First-principles data

- Tl2CeMgSe4 (P2/m): r²SCAN+rVV10 valence-band separation Ev1 − Ev2 0.48 eV
- Ca3CdCl8 (R-3m): r²SCAN+rVV10 valence-band separation Ev1 − Ev2 0.00 eV
- KHfF5 (Immm): r2SCAN valence-band separation Ev1 − Ev2 0.24 eV
- CaGeTe2 (Pm): r²SCAN+rVV10 valence-band separation Ev1 − Ev2 1.14 eV